{"formula": "trigonal NpFeZnO6", "sg": "P-31c", "xc": "r2SCAN+U", "mean spins with what they induce (Fe) [μB]": 5}
{"formula": "La2Mg4FeCu", "sg": "Amm2", "xc": "r2SCAN", "mean spins with what they induce (Fe) [μB]": 1.93}
{"formula": "SrSeS2", "sg": "C2/c", "xc": "r2SCAN+rVV10", "mean electron effective mass [m_e]": 0.47}
{"formula": "tetragonal Cr8Fe3MgO16", "sg": "P-4m2", "xc": "r2SCAN+U", "volume [Å³/atom]": 11}
{"formula": "La3Pd2ZnIn3", "sg": "P-62m", "xc": "r2SCAN", "absorption of a small sphere in water (400 to 700 nm) [μm²/μm³]": 17, "absorption of a small sphere in water (700 to 1350 nm) [μm²/μm³]": 4.3}
{"formula": "BaAg2PbF8", "sg": "I-4", "xc": "r2SCAN with spin–orbit coupling", "valence spin splitting [meV]": 4, "valence spin splitting coefficient α [eV Å]": 0.07, "conduction spin splitting [meV]": 0.00}
{"formula": "tetragonal SnIn3Mg12", "sg": "P4/mmm", "xc": "r2SCAN", "volume [Å³/atom]": 22}
{"formula": "tetragonal AlCo6Ge", "sg": "P4/mmm", "xc": "r2SCAN", "interband ε2 (3 eV)": 10, "interband ε2 (5 eV)": 7.9}
{"formula": "monoclinic Sn4Cu2Sr3", "sg": "C2/m", "xc": "r2SCAN", "mean Bader charge (Sr) [e]": 1.41, "mean Bader charge (Cu) [e]": -0.51, "mean Bader charge (Sn) [e]": -0.80}
{"formula": "Na3U4O12", "sg": "R-3", "xc": "r2SCAN+U", "volume [Å³/atom]": 15}
{"formula": "KMnHP3O10", "sg": "C2/c", "xc": "r2SCAN+U", "density [g/cm³]": 2.66}
{"formula": "SmCo4B4", "sg": "P42/n", "xc": "r2SCAN", "electrons per atom (filled shells, Sm 5d)": 2.2, "band centre from the Fermi level (filled shells, Sm 5d) [eV]": -3.76, "electrons per atom (filled shells, Co 3d)": 7.8, "band centre from the Fermi level (filled shells, Co 3d) [eV]": -2.47, "electrons per atom (filled shells, B 2p)": 2.6, "band centre from the Fermi level (filled shells, B 2p) [eV]": -4.50}